C10H17N3O6 (P-1) | r2SCAN+rVV10 | number of electrons in occupied 2p states per C atom: 2.8 | VBM-referenced center of mass of the occupied C 2p partial DOS: -5.67 eV | number of electrons in occupied 1s states per H atom: 0.6 | VBM-referenced center of mass of the occupied H 1s partial DOS: -6.02 eV | number of electrons in occupied 2p states per O atom: 4.6 | VBM-referenced center of mass of the occupied O 2p partial DOS: -3.97 eV
PdPt$_2$B (Pnma, #62) | DFT (r2SCAN) | absorption cross section per unit volume of a small sphere in water from 400 to 700 nm: 17 μm²/μm³ | absorption cross section per unit volume of a small sphere in water from 700 to 1350 nm: 4.7 μm²/μm³
Mg$_3$ZrFe$_8$ (R3m, #160) | DFT (r2SCAN) | main component V$_{zz}$ of the EFG tensor at Zr: -0.40 ×10²¹ V/m² | asymmetry parameter of the electric field gradient at Zr: 0.00 | Zr quadrupolar coupling magnitude: 1.70 MHz | highest ν$_{NQR}$(Zr): 0.510 MHz
NiPTe (Pmn2$_1$, #31) | DFT (r2SCAN) | Fermi-level DOS projected onto P 3p orbitals (per eV per P atom): 0.38 | Fermi-level DOS projected onto Ni 3d orbitals (per eV per Ni atom): 0.70 | Fermi-level DOS projected onto Te 5s orbitals (per eV per Te atom): 0.060 | Fermi-level DOS projected onto Te 5p orbitals (per eV per Te atom): 0.35
Mg4IrBi intermetallic (C2/c) | hybrid DFT (HSE06) | calculated band-gap energy (incl. SOC): 0.00 eV
LaVSe$_4$ (P$\bar{1}$, #2) | r2SCAN+rVV10 | average volume per atom: 29.0 Å^3/atom
Cr$_2$P$_5$O$_{16}$ (P2/c, #13) | r2SCAN+U shifted to the HSE06 gap | refractive index (589 nm, 29° from c): 1.31 | n$_b$(589 nm): 1.59 | n(589 nm) at 30° from the a axis: 1.80
MoPt6Ga (P4/mmm) | DFT (r2SCAN) | absorption cross section per unit volume of a small sphere in water from 400 to 700 nm: 8.1 μm²/μm³ | absorption cross section per unit volume of a small sphere in water from 700 to 1350 nm: 3.0 μm²/μm³
Mg$_3$Cu$_2$ (P4/mbm, #127) | DFT (r2SCAN) | main component V$_{zz}$ of the EFG tensor at Cu: -2.08 ×10²¹ V/m² | asymmetry parameter of the electric field gradient at Cu: 0.22 | Cu quadrupolar coupling magnitude: 11.1 MHz | highest ν$_{NQR}$(Cu): 5.58 MHz
BaAgF$_5$ (C2/c, #15) | r2SCAN + spin-orbit coupling | magnitude of the valence-band spin splitting: 0.00 meV | spin-splitting coefficient α$_{VB}$: 0.00 eV Å | conduction-electron spin splitting: 0.00 meV | spin-splitting strength α in the conduction band: 0.00 eV Å
ZrAgGaAl (Pmmm) | DFT (r2SCAN) | main component V$_{zz}$ of the EFG tensor at Ga: 9.37 ×10²¹ V/m² | asymmetry parameter of the electric field gradient at Ga: 0.15 | Ga quadrupolar coupling magnitude: 38.7 MHz | highest ν$_{NQR}$(Ga): 19.4 MHz | main component V$_{zz}$ of the EFG tensor at Al: 2.86 ×10²¹ V/m² | asymmetry parameter of the electric field gradient at Al: 0.39
silver ruthenium fluoride (Ag2RuF6) (P4/mnc) | DFT (r2SCAN) | number of electrons in occupied 4d states per Ag atom: 9.9 | VBM-referenced center of mass of the occupied Ag 4d partial DOS: -1.73 eV | number of electrons in occupied 4d states per Ru atom: 5.6 | VBM-referenced center of mass of the occupied Ru 4d partial DOS: -4.05 eV | number of electrons in occupied 2p states per F atom: 5.6 | VBM-referenced center of mass of the occupied F 2p partial DOS: -5.01 eV